Calculated properties

r2SCAN ΔSCF on r2SCAN+rVV10 geometries gives a surface Zn atom (bonded to 3 O, and to Cl of the adsorbate; 1.7 Å below the adsorbate-free surface's top heavy atom) beside intact adsorbed SiMe3Cl on clean a-InGaZnO4 slab (coverage 0.86 per nm²) (remark: its lab check passed, but had no case like this; one small patch, and a learned potential made the glass; its calibration, in a metal, may not carry over; at best metastable, as a reacted form is lower) a core-level Zn 2p3/2 binding energy (from the vacuum level of the adsorbate-free surface, calibrated to one measured line) of 1027.66 eV.
HSE06 ΔSCF on r2SCAN+rVV10 geometries predicts that a surface Zn atom (bonded to 2 F and O, and to Cl of the adsorbate; 1.4 Å below the adsorbate-free surface's top heavy atom) beside reacted HfCl4 (split into Cl3Hf (on F, O and Zn) and Cl (on Zn)) on fluorinated wurtzite ZnO(10-10), with 11.9 F per nm² (coverage 0.75 per nm²) (remark: its lab check passed, but had no case like this; the surface is metastable, as it has a lower form; its calibration, in a metal, may not carry over; other products may be lower) has a core-level Zn 2p3/2 binding energy (from the vacuum level of the adsorbate-free surface, calibrated to one measured line) of 1029.41 eV.
HSE06 ΔSCF on r2SCAN+rVV10 geometries predicts that a Zn atom (bonded to 4 O) of gaseous bis(acetylacetonato)zinc (Zn(acac)2) (isolated molecule) (remark: its lab check passed, but lacked some of these elements; its calibration, in a metal, may not carry over) has a core-level Zn 2p3/2 binding energy (from the vacuum level, calibrated to one measured line) of 1027.14 eV.
RPBE ΔSCF on r2SCAN+rVV10 geometries gives a Zn atom (in C2H5Zn; bonded to C, and to 3 Cu of the surface) of reacted ZnEt2 (split into C2H5Zn (on Cu) and C2H5 (on Cu)) on Cu(111) (clean surface) (coverage 0.67 per nm²) (remark: its lab check passed, but had no case like this; its calibration, in a metal, may not carry over; other products may be lower) a core-level Zn 2p3/2 binding energy (from the Fermi level, calibrated to one measured line) of 1021.29 eV.
RPBE ΔSCF on r2SCAN+rVV10 geometries gives a Zn atom (in C2H5Zn; bonded to C, and to 3 Mo of the surface) of reacted ZnEt2 (split into C2H5Zn (on Mo) and C2H5 (on Mo)) on p(2×1)-O/Mo(110) (0.5 ML, threefold hollow) (coverage 0.89 per nm²) (remark: its lab check passed, but had no case like this; its calibration, in a metal, may not carry over; other products may be lower) a core-level Zn 2p3/2 binding energy (from the Fermi level, calibrated to one measured line) of 1021.39 eV.
r2SCAN ΔSCF on r2SCAN+rVV10 geometries predicts that a Zn atom (bonded to 2 C, and to 2 Al of the surface) of intact adsorbed ZnMe2 on bare NiAl (110) substrate (coverage 1.08 per nm²) (remark: its lab check passed, but had no case like this; its calibration, in a metal, may not carry over; at best metastable, as a reacted form is lower) has a core-level Zn 2p3/2 binding energy (from the Fermi level, calibrated to one measured line) of 1021.19 eV.
PBEsol ΔSCF on r2SCAN+rVV10 geometries gives a Zn atom (bonded to 2 C, and to O of the surface) of intact adsorbed ZnEt2 on surface-hydroxylated (0001) α-Al2O3 (areal density of bridging OH = 15.3 nm⁻²) (coverage 0.73 per nm²) (remark: its lab check passed, but had no case like this; its calibration, in a metal, may not carry over) a core-level Zn 2p3/2 binding energy (from the vacuum level of the adsorbate-free surface, calibrated to one measured line) of 1025.94 eV.
r2SCAN ΔSCF on HSE06 geometries predicts that the mean line of the regular Zn atoms inside the amorphous InGa3Zn2O8 in a stack of a-HfO2 on a-InGa3Zn2O8 (remark: one small model of the interface) has a core-level Zn 2p3/2 binding energy (from the valence band maximum of amorphous InGa3Zn2O8, calibrated to one measured line) of 1019.80 eV.